Simulation summary

rev-vdW-DF2 predicts that C2H2 adsorbed on Si-terminated Mo5Si3(110) has a ΔE_ZPE,ads of 0.11 eV, a net Bader charge of the adsorbate of -1.55 e, an adsorbate-induced work function change, one adsorbate per 1.01 nm² of -0.33 eV and an upper end of the adsorbate's harmonic vibrational spectrum of 3049 cm⁻¹.
r2SCAN+rVV10 predicts that the reaction N-H* + RuCpEt(CO)2 → N-Ru(C5H5)(CO)2* + C2H6 (RuCpEt(CO)2 = dicarbonyl(cyclopentadienyl)(ethyl)ruthenium) on amorphous Si3N4 with 4.3 NH2 and 4.3 NH per 100 Å² of surface (1.16 nm² cell) (remark: this method missed its lab check on barriers; its edge-sharing tetrahedra may be unusually reactive; one patch of a glass that a learned potential made; the slab has a lower form) has an activation barrier relative to the adsorbed state of 2.24 eV and a transition-state energy referenced to the reactants at infinite separation of 1.43 eV.
r²SCAN predicts that interstitial Au in amorphous As2Se3 (charge +3, Fermi level at mid-gap, mean over cells' lowest sites) (remark: not checked against measurements; a learned potential made the glass; the guest binds to a flaw of the glass in some cells) has a heat of solution relative to bulk Au of 2.11 eV and a solution energy relative to an isolated Au atom of -1.32 eV.
r2SCAN+rVV10 predicts that the reaction O-H* + Sn(NMe2)4 → O-Sn(NMe2)3* + HNMe2 (first ligand exchange) on hydroxylated wurtzite ZnO(0001) (5.6 bridging OH nm⁻²) (1.08 nm² cell) (remark: this method missed its lab check on barriers; the polar slab has an unscreened field) has an Ea from the adsorbed state of 0.28 eV, an apparent barrier referenced to separated reactants of -2.21 eV, an activation energy of the reverse reaction starting from the adsorbed products of 0.62 eV and a ΔE‡_overall, largest rise from any state to a subsequent one, desorption step included of 0.90 eV.
r2SCAN+rVV10 predicts that the band of the Si-Cl stretch of Cl bonded to Si (mixed with the motion of the slab's own bonds; one mode per cell) at the reacting site after the step HfCl4 → HfCl3* + Cl* on adsorbate-free Si(100) with tilted dimers in a p(2×2) arrangement (1.2 nm² cell) (remark: the product may have lower forms) has a harm. freq. of 528 cm⁻¹.
PBEsol predicts that zinc blende ZnO doped with 66.7% Mg on the cation sites (stress-free, one quasi-random Mg32Zn16O48 cell) (remark: not checked against measurements) has an a of 4.561 Å.
ωB97M-V//ωB97X-D3(BJ) gives the reaction IrHF(g) + e⁻ → IrH⁻(g) + F(g) (remark: not checked against measurements; unsure, as CCSD(T) disagrees; a ground state's spin is unsure) a thermodynamic threshold energy at 0 K of 2.86 eV.
HSE06 gives H interstitial near the amorphous HfO2/amorphous Al2O3 interface (1.9 Å into the amorphous Al2O3 from interface 2, bonded to 1 O at charge +1, bonded to 2 Hf at charge -1) (remark: one site in one model; a metastable level; the H stays a proton, with its electrons on the stack's own atoms; its depth differs with its charge; this method missed its lab check; includes rebonding) a vertical CTL (0 → -1) referenced to the VBM of a-HfO2 of 5.36 eV, a lattice relaxation energy following the vertical 0 → -1 transition of 2.90 eV, a vertical CTL (-1 → 0) referenced to the VBM of a-HfO2 of 0.13 eV, a lattice relaxation energy following the vertical -1 → 0 transition of 2.33 eV and a ΔQ between the relaxed geometries of charge states 0 and -1 of 13.6 amu^½ Å.
LAK on r2SCAN geometries predicts that the 96 O atoms in low-density non-crystalline InGaZnO4 (mass density 5.53 g/cm³) (defect-free, quenched sample 1) (remark: such values missed their lab check; a learned potential made the glass) has an average absolute nuclear quadrupole coupling constant C_Q of ¹⁷O across all sites of 3.46 MHz, a ¹⁷O QCC C_Q (mean magnitude over the 51 oxygen atoms coordinated to 3 metal centers) of 4.43 MHz and a ¹⁷O QCC C_Q (mean magnitude over the 45 oxygen atoms coordinated to 4 metal centers) of 2.37 MHz.
DLPNO-CCSD(T)/CBS//B3LYP-D4 plus ωB97M-V/SMD solvation gives the aqueous reaction between the HF2⁻ anion and Si(OH)3-CH2SiH3 (a cluster analogue of SiC or SiCO) that breaks the Si–C linkage (2 further explicit waters, etchant at 1 mol/L, associative path) (remark: this method missed its lab check) an effective activation Gibbs energy at 25 °C (maximum rise above the lowest preceding minimum, reactants included) of 146.2 kJ mol⁻¹ and a log10 k (Eyring, per bond, k in s⁻¹, 25 °C, 1 M etchant) of -12.8.
RPBE//rev-vdW-DF2 predicts that CH3C(C)CHC(CH3)CHO adsorbed on the Ru (10-11) facet (remark: the same calculation in rev-vdW-DF2 missed its lab check) has an E_form (ref. CH4(g), H2O(g), H2(g)) of 7.46 eV.
r2SCAN+rVV10 predicts that near-interface trivalent germanium (two Ge back bonds, one O back bond), Al2O3 on Ge(001) (0.3 Å into the Ge from interface 2, the lower (001) face of Ge against Al2O3, total charge 0, reaction: Ge• + H2 → Ge-H + H) (remark: one path at one site in one model; the released atom ends up bonded, not free; an end point may not be fully relaxed; more than one step, with one saddle converged; not checked against measurements) has a barrier height for the reverse reaction of 0.62 eV.
PBEsol on HSE06 geometries predicts that iron incorporated on the titanium sublattice (Fe_Ti) in anatase titanium dioxide (I4_1/amd, no. 141) (charge +2, spin 2, about Cs symmetry, nucleus: O with 1 Fe at 1.78 Å and 2 Ti at 2.03 to 2.06 Å, 1.78 Å from the atom with the most spin) (remark: a lower, rearranged state exists) has a ¹⁷O hyperfine coupling (Axx + Ayy + Azz)/3 of -1.62 MHz, an anisotropic ¹⁷O hyperfine coupling constant b (A∥ = a + 2b) of 4.69 MHz, an electric quadrupole interaction constant eQV_zz/h of O-17 of -4.79 MHz and a net spin within the atom's Voronoi cell of 0.153 electrons.
r2SCAN + T-matrix and Boltzmann transport predicts that Ba on Ga's site in wurtzite GaN (P63mc) (charge -1, no free-carrier scattering, 1e20 defects/cm³) (remark: this method missed its lab check on dopants that give free carriers; the defect's scattering is probably a little low) has an avg. phonon-defect scattering rate (ΔIFC only, f = 1 THz) of 0.35 ns⁻¹, an avg. phonon-defect scattering rate (ΔIFC only, f = 1.5 THz) of 2.2 ns⁻¹, an avg. phonon-defect scattering rate (ΔIFC only, f = 2 THz) of 11 ns⁻¹, an avg. phonon-defect scattering rate (ΔIFC only, f = 3 THz) of 220 ns⁻¹, an avg. phonon-defect scattering rate (ΔIFC only, f = 4 THz) of 85 ns⁻¹ and an avg. phonon-defect scattering rate (ΔIFC only, f = 6 THz) of 51 ns⁻¹.
Experimentally, MoSi2 (C11b, I4/mmm) at ambient pressure has a = 3.19, c = 7.83 Å. PBEsol predicts that tetragonal molybdenum disilicide (I4/mmm, no. 139) (C11b structure, under a constant hydrostatic tension of 2 GPa) has a lattice constant a of 3.203 Å and a unit-cell parameter c of 7.844 Å.
r²SCAN predicts that interstitial H in HfSiO4 (I41/amd) (net spin 0 μB at charge +1 and 1 μB at charge 0) (remark: one charge is never the lowest (negative U); such values missed their lab check) has a lattice relaxation energy in charge state +1, starting from the relaxed structure of charge state 0 of 4.32 eV.
HSE06 (partly with r2SCAN force constants) + T-matrix and Boltzmann transport predicts that arsenic incorporated on the oxygen sublattice (As_O) in cubic magnesium oxide (Fm-3m, no. 225) (neutral, 1 unpaired electron, 1e20 defects/cm³) (remark: the same calculation in r2SCAN missed its lab check; leaves out scattering by the defect's spin or reorientation) has an average phonon-defect relaxation rate 1/τ at 2 THz, mass mismatch only of 0.63 ns⁻¹, an average phonon-defect relaxation rate 1/τ at 3 THz, mass mismatch only of 4.4 ns⁻¹, an average phonon-defect relaxation rate 1/τ at 4 THz, mass mismatch only of 24 ns⁻¹, an average phonon-defect relaxation rate 1/τ at 6 THz, mass mismatch only of 180 ns⁻¹, an average phonon-defect relaxation rate 1/τ at 8 THz, mass mismatch only of 32 ns⁻¹ and an average phonon-defect relaxation rate 1/τ at 12 THz, mass mismatch only of 19 ns⁻¹.
harmonic transition-state theory on optB88-vdW//rev-vdW-DF2 gives the reaction Mo(CH2CHCH2)Cp(CO)* → MoCp(CO)* + CH2CHCH2* on Mo(111) (remark: the same calculation in rev-vdW-DF2 missed its lab check on barriers; further bonds break past the saddle) a log10(kf/s⁻¹) at 200 °C of 10.3, a log10(kf/s⁻¹) at 300 °C of 10.9, a log10(kf/s⁻¹) at 400 °C of 11.4 and a log₁₀(k_−1/s⁻¹), reverse step, per site with θ = 1 for each reacting adsorbate, T = 300 °C of 6.8.
r²SCAN gives a free-standing 1.12 nm thick (100) film of orthorhombic platinum silicide (Pnma, no. 62) (16 atomic layers, both faces Si-terminated and cut 0.96 Å above the next Pt layer, 300 K, current along [010], by projection on atomic spheres) a fraction of the ballistic conductance carried by layer 7 from the top (Pt) of 7.0 % and a fraction of the ballistic conductance carried by layer 8 from the top (Si) of 2.1 %.
r²SCAN predicts that an In atom (bonded to 6 O; 2.70 Å from the defect) at interstitial H (charge +1; as a hydroxyl; nearest metals Zn at 2.4 Å, In at 2.4 Å, In at 2.7 Å, In at 2.8 Å and In at 3.0 Å) in amorphous oxide with a metal composition of In:Ga:Zn = 4:2:3 (remark: not checked against measurements; a learned potential made the glass; without the cell's charged background, about 0.2 eV higher per unit of positive charge; with the core hole its sign may differ) has an initial-state In 1s core-level binding energy shift relative to the In average in the defect-free film of 0.19 eV and an initial-state indium 1s core-electron binding energy minus that of the same atom without the defect of 0.10 eV.
PBE0-D3(BJ) predicts that the gas-phase reaction WOCl → WCl + O (remark: not checked against measurements) has a ΔrH(298 K) of 702.7 kJ mol⁻¹ and a ΔS_rxn (298 K, 1 bar) of 118 J/(mol K).
ωB97M-V//ωB97X-D3(BJ) predicts that the gas-phase dissociative ionization e⁻ + SiCl(OMe)3 → Si(OMe)3 + Cl⁺ + 2 e⁻ (remark: not checked against measurements) has a thermodynamic threshold energy at 0 K of 18.25 eV.
DD-PBE0 on HSE06 geometries gives As on Si's site next to a vacancy of Si in 4H-SiC (P63mc) (4H polytype, charge -2, spin 1/2, on the quasi-cubic site of Si and the quasi-cubic site of Si, about C1 symmetry, nucleus: C with 3 Si at 1.83 to 1.84 Å, with the most spin) an isotropic HFCC for ¹³C of 101 MHz, a b(¹³C) (where A∥ = a + 2b) of 55.5 MHz and a net spin within the atom's Voronoi cell of 0.630 electrons.
RPBE predicts that the Si vacancy on Si-terminated fluorite CoSi2(311) (ideal cut, lowest-energy termination) (remark: the same calculation in r2SCAN missed its lab check on pure metals' adatoms; this ideal face wouldn't be stable in equilibrium) has an activation energy for migration along [0-11] of 0.39 eV and an Ea of diffusion ∥ [0-11], formation energy included, stoichiometric crystal at 300 °C of 0.69 eV.
optB88-vdW//rev-vdW-DF2 gives the elementary step MoO(NH2)Cl2* → MoO(NH2)Cl* + Cl* on β-Mo2N(001) (Mo/N termination) (remark: the same calculation in rev-vdW-DF2 missed its lab check; the program warned about an electronic state) an activation energy from the adsorbed reactant of 0.54 eV.
ωB97M-V/C-PCM//B3LYP-D4 predicts that the rupture of the Si–N linkage of Si(NHSiH3)2(OH)–NHSiH3 (a molecular model of silicon nitride) on reaction with the F⁻ ion in water (3 further explicit waters, etchant at 1 mol/L, associative path) (remark: this method missed its lab check; in ωB97M-V/SMD it lies below a neighboring minimum, so is no barrier from that side) has a TS2 free energy referenced to the free reactants (H-transfer step, T = 25 °C) of 58.4 kJ mol⁻¹ and a Gibbs free energy of TS3 (Si-N bond cleavage and H transfer) relative to the separated reactants at 25 °C of 63.5 kJ mol⁻¹.
optB88-vdW//rev-vdW-DF2 gives the elementary step SiHCl3* → SiCl3* + H* on the Si-terminated (011) surface of IrSi (axes b < a < c) (remark: not checked against measurements) a ΔrE for separately adsorbed species of -1.21 eV.
r²SCAN predicts that Mg on Ta's site in θ-TaN (P-6m2) (remark: not checked against measurements) has a trace of the relaxation volume tensor of -0.4 Å^3, a solute local moment of 0.1 μB, a defect-induced change in total magnetic moment of 2.4 μB, a dE_f/dε for biaxial strain in the (001) plane, tension positive of -65 meV/% and a strain derivative of the defect formation energy under uniaxial tension along [100] of -23 meV/%.
rev-vdW-DF2 predicts that a single In_Ir defect on a site 2.2 Å under the stepped (211) surface of Ir has a height h of In above the top atoms of the bare surface of -2.26 Å, an off-site relaxation distance of indium of 0.01 Å, a distance between In and the closest Ir atom of 2.69 Å, an atoms-in-molecules (AIM) charge of indium of 0.92 e and a maximum host-atom displacement Δr_max of 0.09 Å.
ωB97M-V//ωB97X-D3(BJ) predicts that the gas-phase EI fragmentation pathway SFBr + e⁻ → SF + Br⁺ + 2e⁻ (remark: not checked against measurements) has a thermodynamic threshold energy at 0 K of 13.97 eV.
r2SCAN+rVV10 gives polar orthorhombic (Pca21) Hf0.5Zr0.5O2 with Pb on 9.38% of the cation sites and compensating vacancies on 4.69% of the O sites (stress-free, one quasi-random Zr15Hf14Pb3O61 cell, uniform polarization reversal with the polar and spacer layers swapping roles) a mean distance moved by the anions relative to the cations of 0.477 Å and an effective charge of an anion over its travel of -1.95 e.
r²SCAN gives an O atom (bonded to 2 In and 1 Ga; 3.37 Å from the defect) at an O vacancy (charge 0; the missing O was bonded to 1 In and 2 Ga; nearest metals In at 1.6 Å, Ga at 1.7 Å, Ga at 2.1 Å, Ga at 3.5 Å and Ga at 3.7 Å) in amorphous In-Ga-Zn oxide (In:Ga:Zn = 1:2:1) (remark: such values missed their lab check; a learned potential made the glass) a ¹⁷O quadrupole coupling C_Q (eQV_zz/h) of 4.99 MHz and an asymmetry parameter η of the electric field gradient tensor of 0.76.